Calculated properties

When a (010)-oriented surface of honeycomb layered Na3SbCo2O6 (film thickness 13.6 Å) is calculated with PET-OMat-S (machine-learned potential), the surface energy per unit area is 0.78 J m⁻².